Computed values

We ran r2SCAN+D3(BJ)-ATM on hexagonal Ca<sub>3</sub>SeC<sub>3</sub>(11-20) [P-6m2] (thickness t = 6.1 Å) and found that its ionization potential is 3.21 eV.